trigonal Pd$_{2}$AuSnSb (P3m1, No. 156), Al$_{Sn}$, 1 out of 6 | DFT-r2SCAN | substitution energy -0.8 eV
monoclinic In$_{2}$GaSe$_{3}$ (C2/m, No. 12), Hg$_{In}$ (next to 1 In and 3 Se), 1 out of 12 | TM (remark: doubtful: it includes the strain energy of another functional's geometry) | substitution energy 1.4 eV
trigonal Pd$_{4}$Ag$_{5}$Sn$_{3}$ (P3m1, No. 156), Bi$_{Sn}$ (next to 6 Ag and 6 Sn), 1 out of 12 | DFT-PBEsol (remark: doubtful) | substitution energy 0.4 eV
orthorhombic TaNbMo$_{2}$S$_{8}$ (Pmm2, No. 25), Bi$_{Nb}$, 1 out of 4 | DFT (LDA) (remark: doubtful: it includes the strain energy of another functional's geometry) | substitution energy 4.8 eV
D022 tantalum trialuminide (I4/mmm, No. 139), Nb$_{Al}$ (site 1 of 2), 1 out of 27 | DFT-HSE06 | substitution energy 1.1 eV
monoclinic As$_{2}$S$_{5}$ (arsenic(V) sulfide) (C2/c, No. 15), Se$_{S}$ (site 2 of 3), 1 out of 20 | SevenNet-l3i5+D3(BJ) (machine-learned potential) (remark: doubtful: it relaxed to a cell whose proportions differ from the given one's by over 8%) | substitution energy 0.3 eV
CuAu-ordered copper indium sulfide (P$\bar{4}$m2, No. 115), Na$_{In}$, 1 out of 8 | DFT-r2SCAN | substitution energy 0.4 eV
LuPdAs (P31m), Au substituting for Pd, 1 in 9 | AM05 (remark: doubtful: it includes the strain energy of another functional's geometry) | substitution energy 1.1 eV
monoclinic InGa$_{7}$P$_{5}$As$_{3}$ (Pm, No. 6), C$_{P}$ (site 1 of 5), 1 out of 10 | r2SCAN+SOC (remark: doubtful: it includes the strain energy of another functional's geometry) | substitution energy 3.1 eV
NbW3Mo2 (P4/mmm), Hf substituting for W (next to 8 W), 1 in 12 | SOGGA (remark: doubtful: it includes the strain energy of another functional's geometry) | substitution energy -0.1 eV
tetragonal Sr$_{2}$Pd$_{4}$Ge$_{3}$Si (P$\bar{4}$m2, No. 115), Au$_{Pd}$ (site 3 of 3), 1 out of 16 | SevenNet-l3i5 (machine-learned potential) | substitution energy 0.4 eV
Mg6Pt5Au (P2/m), Sn substituting for Mg (next to 2 Au, 4 Mg and 6 Pt), 1 in 12 | r2SCAN+SOC (remark: doubtful: it includes the strain energy of another functional's geometry) | substitution energy 1.1 eV